According to PET-MAD-S 1.6 (machine-learned potential), Zr3CuAl3Si2 in P-62m has a cell volume per atom of 16.6 Å3/atom.

According to DFT-LDA, the (1 0 0) TlHF2 surface in I4/mcm (d_slab = 14.6 Å) has a valence band maximum below the vacuum level of 7.33 eV.

According to r2SCAN+D3(BJ)-ATM, the point defect In_Si in A15 Mo3Si in Pm-3n (1-in-8 replacement) has a DOS within ~0.4 eV of EF of 0.466 states/eV per atom.

At the r2SCAN meta-GGA level, Cu3BiO4 in Pm-3n shows a cell parameter a of 5.693 angstrom.

According to DFT (PBEsol), the (1 0 0) ScCuSSe surface in C2/m (d_slab = 18.6 Å) has a surface energy per unit area of 0.40 J m⁻².

According to r2SCAN meta-GGA, the (100) surface of ThPd2Ge2 in I4/mmm (8.5 Å film) has a work function Φ of 4.20 eV.

According to DFT (PBEsol), a thin (10-11)-oriented layer of CoNi2Al2 (film thickness ~9 Å, plane indexed on the ordered lattice, Si replacing the outermost Al atoms) has a net magnetization of 0.13 μB per atom.

According to AM05, Ca2PdZn7 in P-4m2 (remark: doubtful) has a DOS within ~0.4 eV of EF of 0.391 states/eV per atom.

At the r2SCAN meta-GGA level, the (0 0 1) SrLa2SnO6 surface in P2_1/c (d_slab = 9.0 Å) shows a surface energy per unit area of 0.90 J m⁻².

At the r2SCAN meta-GGA level, the (0 0 1) SrN surface in C2/m (d_slab = 6.6 Å) shows a work function Φ of 1.79 eV.

At the DFT (PBEsol) level, the point defect Bi_Sn in Sn2ZrF8 in C2/m (1-in-6 replacement) (remark: doubtful: it includes the strain energy of another functional's geometry) shows a substitution energy of 1.72 eV.

According to HISS, the (0 1 0) Ag2GaS3 surface in Cc (d_slab = 12.0 Å) has a work function Φ of 6.82 eV.

According to r2SCAN meta-GGA, the point defect Cr_Si in thortveitite (Sc2Si2O7) (1-in-8 replacement) (remark: doubtful: two programs disagree under PBEsol) has a maximum site-projected spin moment of 1.619 μ_B.

According to r2SCAN meta-GGA, In2Ga2AlAs3Sb2 in Cm has a density of 5.229 g/cm³, a nearest-neighbor distance averaged over all atoms of 2.550 angstrom, a cell parameter a of 34.93 angstrom, a lattice parameter b of 4.260 angstrom, a length of lattice vector c of 7.396 angstrom and a conventional unit cell angle β of 93.81 degrees.

At the r2SCAN meta-GGA level, the (10-10) surface of Sc3RuCo2Sn3 in P-62m (6.4 Å film) shows a work function Φ of 3.82 eV.

According to rVV10, InGeTe in R-3m has a Voigt–Reuss–Hill shear modulus of 15.95 GPa, an aggregate Young's modulus Y (VRH) of 40.39 GPa, an elastic modulus C11 of 61.15 GPa, an elastic modulus C12 of 19.42 GPa, an elastic modulus C13 of 13.53 GPa and an elastic modulus C33 of 47.25 GPa.